Calculated properties

Calculations on Zr3Ti2CuBi3 [P63/mcm] with DFT (r2SCAN) yield a work of adhesion to MgO(001) by r2SCAN of 0.28 J/m².

With r2SCAN+rVV10 with HSE06 band edges, we obtain for the NiBr2 (0001)/rhombohedral Al2O3 (0001) interface a valence offset (film less substrate) of -0.0690 eV and a conduction offset (film less substrate) of -4.98 eV.

Calculations on an InxGa1−xP (x = 0.75)/AlAs1−xSbx (x = 0.5) heterostructure on a (110) InP substrate with HSE06 with spin–orbit coupling yield an electron barrier from the first layer into the second of 0.627 eV, a hole barrier from the first layer into the second of -0.369 eV, a calculated first layer's gap of 1.26 eV and a calculated second layer's gap of 1.52 eV.

Calculations on Pd3Pt4Al [I4/mmm] with DFT (r2SCAN) yield a density of 15.76 g/cm³, an energy above competing phases of 4 meV/atom, a cohesive energy of 5.21 eV/atom and a states at Fermi level of 1.06 per eV per atom.

Calculations on Fm-3m Xe(110) on P3221 SiO2(10-11), fit 2 with r2SCAN+rVV10 yield a shortest distance across of 2.59 Å.

With r2SCAN+rVV10, we obtain for TiN (100)/LiBr (100) (remark: this method failed a lab check: work of separation) a work of separation of 0.375 J/m².

With r2SCAN+rVV10, we obtain for FeRh (100)/KMnF3 (100) (remark: this method failed a lab check: work of separation) a work of separation of 1.59 J/m².

With r2SCAN+rVV10, we obtain for SrP (10-10)/BAs (110) a work of separation of 1.46 J/m², a shortest distance across of 2.04 Å and an interface dipole of -2.46 eV.

Calculations on As2Te3 (001)/Cu2S (100) with r2SCAN+rVV10 yield a work of separation of 0.474 J/m², a shortest distance across of 2.36 Å and an interface dipole of -0.946 eV.

Calculations on TiO2 (100) [P42/mnm]/ScN (100) with r2SCAN+rVV10 yield a work of separation of 0.540 J/m², a shortest distance across of 2.32 Å and an interface dipole of 1.12 eV.

With r2SCAN+rVV10, we obtain for Pm-3m NdCd(110) on P63/mmc BN(0001) (remark: this method failed a lab check: work of separation) a work of separation of 0.313 J/m².

With DFT (r2SCAN), we obtain for the Ru/a-HfO2 interface (remark: a learned potential made the glass) a work function of the parted electrode of 4.50 eV and a unrelaxed work of separation of 2.03 J/m².

With HSE06 with spin–orbit coupling, we obtain for a ZnO/CdxZn1−xO (x = 0.1875) heterostructure on a (0001) ZnO substrate an electron barrier from the first layer into the second of -0.462 eV, a calculated first layer's gap of 2.47 eV and a calculated second layer's gap of 1.91 eV.

Calculations on the Sc3Ti/a-HfO2 interface with DFT (r2SCAN) (remark: a learned potential made the glass) yield a work function of the parted electrode of 3.13 eV and a unrelaxed work of separation of 4.24 J/m².

Calculations on P6/mmm YSi2(10-10) on P42/mnm GeO2(100) with r2SCAN+rVV10 with HSE06 band edges (remark: this method failed a lab check: a barrier's change between two metals on one substrate) yield an electron barrier of -0.225 eV and a hole barrier of 3.98 eV.

With r2SCAN+rVV10 with HSE06 band edges, we obtain for Cmme Pb2OClF(010) on Fm-3m PbS(100) a valence offset (film less substrate) of -2.56 eV and a conduction offset (film less substrate) of 0.331 eV.